We ran HISS+SOC on an isolated sheet of ordered In0.75Ga0.25Se (space group Cm) (1 monolayer) (remark: doubtful) and found that its electron affinity is 4.0 eV.
When Sc3CuZn2CdSi2 (space group Amm2) is calculated with MS2 (remark: doubtful: it includes the strain energy of another functional's geometry), the energy of mixing from Sc3CuZn3Si2 and Sc3CuCd3Si2 in the P-62m structure is 5.135 meV/atom.
We ran r2SCAN on Al substituting for Ga (site 2 of 5) in Y2PdGa7 (space group P-4m2) (1 in 28) and found that its substitution energy is 0.0 eV.
When Pt substituting for Ir in Ba2IrBiN (space group P4/mmm) (1 in 6) is calculated with r2SCAN, the lattice constant a is 6.163 Å, the lattice constant c is 3.736 Å, the mean distance from the doped site to its 2 nearest neighbours is 1.919 Å and the change in volume per atom is 0.160 %.
When CsLiTlBi (space group R3m) is calculated with r2SCAN, the hole mass (harmonic mean over directions) is 0.386 m_e.
We ran PBEsol on manganese at the indium position in thortveitite-type In2Si2O7 (1/6 substitution) and found that its net spin moment of the cell is 4 μB and its largest spin moment on one atom is 3.373 μB.
When C15 NbCo2 is calculated with r²SCAN+rVV10, the density of states within about 0.4 eV of the Fermi level is 1.440 states/eV per atom.
We ran LDA+U on the Co4InO8(001) surface (space group F-43m) (8.1-Å-thick slab) and found that its magnetic moment is 0.2 μB per atom.
We ran r2SCAN on the post-perovskite CaIrO3(110) surface (12.1-Å-thick slab) (remark: doubtful) and found that its largest spin moment on one atom is 0.562 μB.
We ran r2SCAN on the Zr3Au3Cu2(10-10) surface (space group P-62m) (11.9-Å-thick slab) and found that its mean distance to the nearest neighbour is 2.631 Å, its distance between the film's outermost nuclei is 10.38 Å and its shortest distance between two atoms is 2.528 Å.
When ScNi2Ag (space group P4/mmm) is calculated with r2SCAN, the formation energy is -0.2 eV per atom.
When the Ni5Cu(11-20) surface (space group P-6m2) (7.4-Å-thick slab) is calculated with GAM, the calculated band gap is 0.0 eV.